Computed values

| crystal | space group | method | r2SCAN gap without the coupling [eV] |
|---|---|---|---|
| NaNi2S3 | P-3m1, #164 | r2SCAN | 0.54 |
| LaZnAsSe | R-3m, #166 | r2SCAN | 0.50 |
| C11H13Cl2N3OPt | P-1, #2 | r2SCAN | 2.50 |
| Ag3CuSe2 | I4_132, #214 | r2SCAN | 0.17 |